Copper substituting for platinum (site 2 of 2) in Fe3C-type Pt3Si (substitution level 1/24) was studied in r²SCAN, where its electronic DOS in a window of about ±0.4 eV centered on the Fermi energy equals 0.300 states/eV per atom.